When Al2Se3S2 [Cm, monoclinic] is calculated with r²SCAN, the hole mass (harmonic mean over directions) is 2.423 m_e. When KMgBiI6 [P312, trigonal] (under biaxial strain of +0.5% in the (0001) plane) is calculated with GGA-PBEsol (remark: doubtful), the hole mass (harmonic mean over directions) is 2.214 m_e. When Sr2HfPtO6 [Fm-3m] is calculated with WC (remark: doubtful), the hole mass (harmonic mean over directions) is 1.605 m_e. We ran r²SCAN+D3(BJ) on C4H4S2 [P2_1, monoclinic] (remark: doubtful) and found that its hole mass (harmonic mean over directions) is 3.571 m_e.